{"compound": "AlGa3Rh4La2", "space_group": "P-4m2", "method": "r2SCAN", "λ_dip (reflectance) [nm]": 640, "reflectance at the dip minimum [%]": 51}
{"compound": "InAu2Lu2", "space_group": "P4/mbm", "method": "r2SCAN", "λ_dip (reflectance) [nm]": 450, "reflectance at the dip minimum [%]": 45}